First-principles data

alpha-arsenic tritelluride / r2SCAN0 / second-order elastic constant C33: 30.0 GPa / second-order elastic constant C44: 21.7 GPa / second-order elastic constant C66: 6.9 GPa